Q: What does rev-vdW-DF2//r2SCAN+rVV10 give for the reaction O-H* + Hf(NMe2)4 → O-Hf(NMe2)3* + HNMe2 (Hf(NMe2)4 = tetrakis(dimethylamido)hafnium) at a full inhibitor layer of pyridine (bound by pyridine + H* → C5H6N*; 1.4 per nm²), less one molecule per cell, on amorphous TiO2 with 4.1 OH per nm² (1.46 nm² cell) (remark: not checked against measurements; from a constrained structure, not a true saddle; one patch of a glass that a learned potential made)?
A: The transition-state energy (relative to the separated reactants) is -1.82 eV, the activation barrier (from the adsorbed state) is -0.03 eV and the shift of the transition-state energy by the inhibitor (inhibited less uninhibited surface, each at its best site) is -0.05 eV.

Q: What does optB88-vdW//r2SCAN+rVV10 give for the reaction CoCp2 → C10H9Co* + H* (by C-H scission; CoCp2 = bis(cyclopentadienyl)cobalt) at a full inhibitor layer of aniline (bound by aniline → C6H6N* + ½ H2; 2.0 per nm²) on bare cobalt(0001) (1.47 nm² cell) (remark: not checked against measurements; an unconfirmed saddle; the inhibitors move aside, over an unknown barrier)?
A: The transition-state energy (relative to the separated reactants) is -0.10 eV and the shift of the transition-state energy by the inhibitor (inhibited less uninhibited surface, each at its best site) is 0.92 eV.

Task: estimate the r2SCAN+rVV10 result for the reaction O-[C4H12NSi]* + Ru(EtCp)2 → O-Ru(EtCp)* + [C4H12NSi]EtCp (Ru(EtCp)2 = bis(ethylcyclopentadienyl)ruthenium) at a full inhibitor layer of bis(dimethylamino)dimethylsilane (bound by SiMe2(NMe2)2 + H* → SiC4H12N* + C2H7N; 2.0 per nm²) on β-phase Si3N4(0001) covered by 6.0 OH and 6.0 NH per nm² (1.50 nm² cell) (remark: not checked against measurements; from a constrained structure, not a true saddle; the slab has a lower form).
Answer: transition-state energy (relative to the separated reactants) 7.79 eV and activation barrier (from the adsorbed state) 8.38 eV

Q: What does rev-vdW-DF2//r2SCAN+rVV10 give for the reaction [C4H9S]* + Hf(MeCp)2Me(OMe) → Me* + [C4H9S]Hf(MeCp)2(OMe) (Hf(MeCp)2Me(OMe) = methoxo(methyl)bis(methylcyclopentadienyl)hafnium) at a full inhibitor layer of butanethiol (bound by BuSH → C4H9S* + ½ H2; 5.7 per nm²), less one molecule per cell, on bare ruthenium(0001) (1.57 nm² cell) (remark: not checked against measurements; from a constrained structure, not a true saddle)?
A: The transition-state energy (relative to the separated reactants) is 3.47 eV and the activation barrier (from the adsorbed state) is 4.15 eV.

Q: What does optB88-vdW//r2SCAN+rVV10 give for the reaction HfCpCl3 → Hf(C5H5)Cl2* + Cl* (HfCpCl3 = trichloro(cyclopentadienyl)hafnium) at a full inhibitor layer of butanethiol (bound by BuSH → C4H9S* + ½ H2; 6.1 per nm²) on bare copper(111) (1.48 nm² cell) (remark: not checked against measurements; a surface atom is drawn up, over an unknown barrier; from a constrained structure, not a true saddle; its electronic state is in doubt)?
A: The transition-state energy (relative to the separated reactants) is 2.97 eV, the activation barrier (from the adsorbed state) is 3.50 eV and the shift of the transition-state energy by the inhibitor (inhibited less uninhibited surface, each at its best site) is 3.61 eV.

Q: What does optB88-vdW//r2SCAN+rVV10 give for the reaction MoCl5 → MoCl4* + Cl* at a full inhibitor layer of butanethiol (bound by BuSH + OH* → C4H9S* + H2O; 3.1 per nm²) on amorphous Ta2O5 with 4.7 OH per 100 Å² of surface (1.27 nm² cell) (remark: not checked against measurements; an unconfirmed saddle; one patch of a glass that a learned potential made; other bonds change too; the slab has a lower form)?
A: The transition-state energy (relative to the separated reactants) is -0.24 eV.

Task: estimate the HSE06-D3(BJ)//r2SCAN+rVV10 result for the reaction O-H* + Ru(chd)(CO)3 → O-Ru(CO)3(chd·H)* (Ru(chd)(CO)3 = tricarbonyl(1,3-cyclohexadiene)ruthenium) at a full inhibitor layer of bis(dimethylamino)dimethylsilane (bound by SiMe2(NMe2)2 + H* → SiC4H12N* + C2H7N; 2.1 per nm²), less one molecule per cell, on amorphous SiO2 with 4.1 OH per 100 Å² of surface (1.45 nm² cell) (remark: not checked against measurements; an unconfirmed saddle; one patch of a glass that a learned potential made; the reference layer relaxed to a lower form; the slab has a lower form).
Answer: transition-state energy (relative to the separated reactants) 0.77 eV, activation barrier (from the adsorbed state) 1.52 eV and shift of the transition-state energy by the inhibitor (inhibited less uninhibited surface, each at its best site) 0.91 eV

Q: What does r2SCAN+rVV10 give for the reaction Ru(tmm)(CO)3 → Ru(tmm)(CO)2* + CO* (Ru(tmm)(CO)3 = tricarbonyl(trimethylenemethane)ruthenium) at a full inhibitor layer of butylphosphonic acid (bound by BuPO3H2 → PC4H10O3* + ½ H2; 5.9 per nm²), less one molecule per cell, on bare molybdenum(110) (1.54 nm² cell) (remark: not checked against measurements; a structure isn't fully relaxed; from a constrained structure, not a true saddle; the inhibitors move aside, over an unknown barrier; the reference layer relaxed to a lower form)?
A: The transition-state energy (relative to the separated reactants) is 6.60 eV, the activation barrier (from the adsorbed state) is 7.00 eV and the shift of the transition-state energy by the inhibitor (inhibited less uninhibited surface, each at its best site) is 11.95 eV.

Q: What does rev-vdW-DF2 on r2SCAN+rVV10 geometries give for the reaction Si-N + H2 → Si-H + H-N of one molecule with one Si-N bond in Si52N56H16 model of Si-rich a-SiN:H with 13% hydrogen content (at one 1.71 Å bond picked as typical, with the attacked Si bonded to 4 N, and the leaving N to 3 Si at angles of 105° and 117° to the bond) (remark: barely checked against measurements; the glass is a bond-switching model; other bonds change too; probably about 0.2 eV too low, to judge by coupled cluster on molecules; the attacked bond doesn't fully break)?
A: The transition-state energy (relative to the free gas and the empty glass) is 2.27 eV and the activation barrier (from the molecule's lowest state beside the bond) is 2.34 eV.

Task: estimate the r2SCAN+rVV10 result for the reaction [C8H17S]* + MoCl5 → Cl* + [C8H17S]MoCl4 at a full inhibitor layer of 1-octanethiol (bound by OctSH + OH* → C8H17S* + H2O; 4.5 per nm²) on amorphous Al2O3 with 7.2 OH per 100 Å² of surface (1.11 nm² cell) (remark: not checked against measurements; from a constrained structure, not a true saddle; one patch of a glass that a learned potential made; the slab has a lower form; the top may be a constrained point on the way into the layer).
Answer: transition-state energy (relative to the separated reactants) 0.11 eV

Q: What does optB88-vdW//r2SCAN+rVV10 give for the reaction [C3H7O]* + HfCp(NMe2)3 → NMe2* + [C3H7O]Hf(C5H5)(NMe2)2 (HfCp(NMe2)3 = (cyclopentadienyl)tris(dimethylamido)hafnium) at a full inhibitor layer of isopropanol (bound by iPrOH → C3H7O* + ½ H2; 4.0 per nm²) on bare tungsten(110) (1.48 nm² cell) (remark: not checked against measurements; a structure isn't fully relaxed; an inhibitor lifts off the surface, over an unknown barrier; from a constrained structure, not a true saddle; the true top may be higher)?
A: The transition-state energy (relative to the separated reactants) is 1.45 eV and the activation barrier (from the adsorbed state) is 2.41 eV.

Task: estimate the HSE06-D3(BJ)//r2SCAN+rVV10 result for the reaction O-[C3H9Si]* + HfCp2Cl2 → O-Hf(C5H5)2Cl* + [C3H9Si]Cl (HfCp2Cl2 = dichlorobis(cyclopentadienyl)hafnium) at a full inhibitor layer of (dimethylamino)trimethylsilane (bound by SiMe3(NMe2) + H* → SiC3H9* + C2H7N; 2.5 per nm²) on amorphous HfO2 with 6.7 OH per nm² (1.19 nm² cell) (remark: not checked against measurements; a higher saddle may lie on the way; an unconfirmed saddle; one patch of a glass that a learned potential made).
Answer: transition-state energy (relative to the separated reactants) 2.53 eV and activation barrier (from the adsorbed state) 3.48 eV

Q: What does rev-vdW-DF2 on r2SCAN+rVV10 geometries give for the reaction Si-C + NH3 → Si-NH2 + H-C of one molecule with one Si-C bond in hydrogen-free silicon oxycarbide glass with 9 atomic percent carbon (simulated as Si42C10O64) (at one 1.97 Å bond picked as typical, with the attacked Si bonded to 3 O and 1 C, and the leaving C to 4 Si at angles of 100°, 110° and 111° to the bond) (remark: barely checked against measurements; the glass is a bond-switching model; probably about 0.2 eV too low, to judge by coupled cluster on molecules)?
A: The transition-state energy (relative to the free gas and the empty glass) is 3.40 eV.

Q: What does optB88-vdW//r2SCAN+rVV10 give for the reaction O-H* + Hf(NMe2)4 → O-Hf(NMe2)3* + HNMe2 (Hf(NMe2)4 = tetrakis(dimethylamido)hafnium) on hydroxylated ZrO2(-111) in the monoclinic phase, with 4.5 bridging OH/nm² (1.33 nm² cell) (remark: r2SCAN+rVV10 missed its lab check on barriers)?
A: The transition-state energy (relative to the separated reactants) is -2.22 eV.

Task: estimate the rev-vdW-DF2 on r2SCAN+rVV10 geometries result for the reaction Si-Si + NH3 → Si-NH2 + H-Si of one molecule with one Si-Si bond in x = 1.5 composition of a-SiOₓ modeled by Si44O66 (at one 2.34 Å bond picked as typical, with the attacked Si bonded to 2 O and 2 Si, and the leaving Si to 4 Si at angles of 96°, 97° and 104° to the bond) (remark: barely checked against measurements; the glass is a bond-switching model; probably about 0.2 eV too low, to judge by coupled cluster on molecules; the highest of 2 saddles).
Answer: transition-state energy (relative to the free gas and the empty glass) 2.58 eV

Q: What does rev-vdW-DF2//r2SCAN+rVV10 give for the reaction Ru(EtCp)(dmpd) → Ru(EtCp)* + dmpd* (Ru(EtCp)(dmpd) = (2,4-dimethylpentadienyl)(ethylcyclopentadienyl)ruthenium) at a full inhibitor layer of acetic acid (bound by AcOH → C2H3O2* + ½ H2; 5.6 per nm²), less one molecule per cell, on TiN (100), bare (1.78 nm² cell) (remark: not checked against measurements; from a constrained structure, not a true saddle)?
A: The transition-state energy (relative to the separated reactants) is 2.38 eV, the activation barrier (from the adsorbed state) is 3.39 eV and the shift of the transition-state energy by the inhibitor (inhibited less uninhibited surface, each at its best site) is 2.01 eV.